Calculated properties

TlHoS<sub>2</sub> in R-3m | PBEsol, with the gap widened to HSE06's (remark: 4f levels left out) | electronic permittivity with the gap widened to HSE06's: 6.8 | static permittivity with the gap widened to HSE06's: 26.8
LiAl<sub>3</sub>GeSb<sub>2</sub> in P3m1, carriers: holes | PBEsol, with the gap widened to HSE06's | electronic permittivity with the gap widened to HSE06's: 12.4 | static permittivity with the gap widened to HSE06's: 14.7
Ba3BiN in P63/mmc, carriers: holes | PBEsol, with the gap widened to HSE06's | electronic permittivity with the gap widened to HSE06's: 10.4 | static permittivity with the gap widened to HSE06's: 38.3
KYTe<sub>2</sub> in R-3m, carriers: electrons | PBEsol, with the gap widened to HSE06's | electronic permittivity with the gap widened to HSE06's: 6.2 | static permittivity with the gap widened to HSE06's: 14.3
silicon carbide in P-3m1, carriers: holes | PBEsol, with the gap widened to HSE06's | electronic permittivity with the gap widened to HSE06's: 6.9 | static permittivity with the gap widened to HSE06's: 9.5
MoS2 in P63/mmc | PBEsol, with the gap widened to HSE06's | electronic permittivity with the gap widened to HSE06's: 11.5 | static permittivity with the gap widened to HSE06's: 11.7
ordered W<sub>0.5</sub>Mo<sub>0.5</sub>SeS in P-6m2, carriers: electrons | PBEsol, with the gap widened to HSE06's | electronic permittivity with the gap widened to HSE06's: 11.2 | static permittivity with the gap widened to HSE06's: 11.5
NaSiB3 in Pnma, carriers: electrons | PBEsol, with the gap widened to HSE06's | electronic permittivity with the gap widened to HSE06's: 10.2 | static permittivity with the gap widened to HSE06's: 13.1
tungsten sulfoselenide in P-6m2, carriers: holes | PBEsol, with the gap widened to HSE06's | electronic permittivity with the gap widened to HSE06's: 11.7 | static permittivity with the gap widened to HSE06's: 11.8
ordered Mg<sub>0.5</sub>Cd<sub>0.5</sub>SiAsP in P1, carriers: holes | PBEsol, with the gap widened to HSE06's | electronic permittivity with the gap widened to HSE06's: 9.4 | static permittivity with the gap widened to HSE06's: 11.8
WSe2 in R3m, carriers: electrons | PBEsol, with the gap widened to HSE06's | electronic permittivity with the gap widened to HSE06's: 12.3 | static permittivity with the gap widened to HSE06's: 12.5
ordered GaSiAsTe<sub>0.5</sub>Se<sub>0.5</sub> in P3m1, carriers: holes | PBEsol, with the gap widened to HSE06's | electronic permittivity with the gap widened to HSE06's: 9.3 | static permittivity with the gap widened to HSE06's: 10.6
SmBi<sub>3</sub>O<sub>6</sub> in R3 | PBEsol, with the gap widened to HSE06's (remark: 4f levels left out) | electronic permittivity with the gap widened to HSE06's: 5.5 | static permittivity with the gap widened to HSE06's: 29.5
1T-germanium(IV) sulfide, carriers: electrons | PBEsol, with the gap widened to HSE06's | electronic permittivity with the gap widened to HSE06's: 8.3 | static permittivity with the gap widened to HSE06's: 16.2
K<sub>2</sub>PtH<sub>4</sub> in P4/mmm, carriers: electrons | PBEsol, with the gap widened to HSE06's | electronic permittivity with the gap widened to HSE06's: 3.3 | static permittivity with the gap widened to HSE06's: 6.6
AgAl2AsTe2 in I-4m2, carriers: holes | PBEsol, with the gap widened to HSE06's | electronic permittivity with the gap widened to HSE06's: 8.1 | static permittivity with the gap widened to HSE06's: 10.0
As<sub>2</sub>Te<sub>2</sub>Se in R-3m, carriers: electrons | PBEsol, with the gap widened to HSE06's | electronic permittivity with the gap widened to HSE06's: 32.3 | static permittivity with the gap widened to HSE06's: 123.1
half-Heusler LiInSi, carriers: holes | PBEsol, with the gap widened to HSE06's | electronic permittivity with the gap widened to HSE06's: 19.5 | static permittivity with the gap widened to HSE06's: 25.4
pyrite-type germanium oxide, carriers: electrons | PBEsol, with the gap widened to HSE06's | electronic permittivity with the gap widened to HSE06's: 4.8 | static permittivity with the gap widened to HSE06's: 19.7
YAg<sub>3</sub>Te<sub>3</sub> in R-3 | PBEsol, with the gap widened to HSE06's | electronic permittivity with the gap widened to HSE06's: 9.9 | static permittivity with the gap widened to HSE06's: 18.5
Ba2AuBi in Fm-3m, carriers: electrons | PBEsol, with the gap widened to HSE06's | electronic permittivity with the gap widened to HSE06's: 19.8 | static permittivity with the gap widened to HSE06's: 35.4
Cd<sub>2</sub>ZnSe<sub>2</sub>S in Cmc2<sub>1</sub> | PBEsol, with the gap widened to HSE06's | electronic permittivity with the gap widened to HSE06's: 5.8 | static permittivity with the gap widened to HSE06's: 9.3
Rb<sub>4</sub>Au<sub>3</sub>Br in P4/mmm | PBEsol, with the gap widened to HSE06's | electronic permittivity with the gap widened to HSE06's: 4.6 | static permittivity with the gap widened to HSE06's: 9.3
Sc<sub>4</sub>C<sub>3</sub> in I-43d, carriers: electrons | PBEsol, with the gap widened to HSE06's | electronic permittivity with the gap widened to HSE06's: 16.6 | static permittivity with the gap widened to HSE06's: 57.4